Computed values

compound & space group & method & formation enthalpy [eV atom⁻¹] & expt. \\
\hline
rhombohedral Cr2F6Fe2O3 & R-3c, No. 167 & r2SCAN+U & -2.44 & - \\
tetragonal CoH2La2 & I4/mmm, No. 139 & PBE & -0.28 & - \\
MgS & P63/mmc & r2SCAN & -1.63 & MgS (rock-salt, Fm-3m): formation enthalpy = -351 kJ/mol (298 K) \\
orthorhombic Bi2Cs2Pt & Cmmm, No. 65 & PBE & -0.34 & - \\
rhombohedral SbSe2Tl & R-3m, No. 166 & r2SCAN & -0.39 & - \\
TlAs4O6I & P6/mmm & r2SCAN+rVV10 & -1.21 & - \\
orthorhombic BaMo2O11Se2 & Cmc21, No. 36 & r2SCAN & -1.84 & - \\
tetragonal AsGeTe2U2 & P42/mmc, No. 131 & r2SCAN & -0.90 & - \\